Within CCSD(T)//ωB97X-D3(BJ), the ionizing collision of an electron with a free HfFCl3 molecule producing HfFCl2 + Cl⁺ + 2e (remark: not checked against measurements) is found to have a thermochemical threshold at 0 K of 18.12 eV.

the Mn⁺ + F + 2e⁻ channel of gas-phase MnF electron ionization was studied in r2SCAN-D4//ωB97X-D3(BJ) (remark: not checked against measurements), where its thermochemical threshold at 0 K equals 12.13 eV.

Within PBE0-D3(BJ)//ωB97X-D3(BJ), the polar dissociation of an isolated SOF4 molecule to SF4⁺ and O⁻ by electron impact (remark: not checked against measurements) is found to have a thermochemical threshold at 0 K of 13.83 eV.

the gas-phase dissociative electron attachment e⁻ + c-C3F6 → C3F5⁻ (SMILES F[C]1C(F)(F)C1(F)F) + F (parent molecule: hexafluorocyclopropane) was studied in r2SCAN-D4//ωB97X-D3(BJ) (remark: not checked against measurements), where its thermochemical threshold at 0 K equals 2.19 eV.

Within B2GP-PLYP-D3(BJ)//ωB97X-D3(BJ), the gas-phase dissociative ionization e⁻ + NiHI → NiI⁺ + H + 2 e⁻ (remark: not checked against measurements; a ground state's spin is unsure; an electronic state is unsure) is found to have a thermochemical threshold at 0 K of 10.88 eV.

Within ωB97M-V//ωB97X-D3(BJ), dissociative electron attachment to gas-phase AlH(NH2) producing AlH⁻ and NH2 (remark: not checked against measurements) is found to have a thermochemical threshold at 0 K of 2.87 eV.

the gas-phase dissociative electron attachment e⁻ + AlCl(NHtBu) → AlCl + NHtBu⁻ was studied in PBE0-D3(BJ)//ωB97X-D3(BJ) (remark: not checked against measurements), where its thermochemical threshold at 0 K equals 1.66 eV.

Within r2SCAN-D4//ωB97X-D3(BJ), the gas-phase ion-pair formation e⁻ + Me2S → CH3SCH2⁺ + H⁻ + e⁻ (parent molecule: dimethyl sulfide) (remark: not checked against measurements) is found to have a thermochemical threshold at 0 K of 10.18 eV.